| Compound | Case | Theory | Remark | O-Si distance in the transition state (breaking bond) [Å] | Magnitude of the transition state's imaginary frequency (rigid slab) [cm-1] | Net Bader charge on the adsorbate in the transition state [e] | Zero-point correction to the forward barrier [eV] |
|---|---|---|---|---|---|---|---|
| surface reaction SiH2OC(CH3)(CHC(CH3)(O))_ads → acac_ads + SiH2_ads on Rh(100) | acac: acetylacetonate | rev-vdW-DF2 | the saddle is mainly another motion than the bond's breaking; a reactant or product has no intact minimum; further bonds break past the saddle | 1.79 | 117 | -0.15 | -0.04 |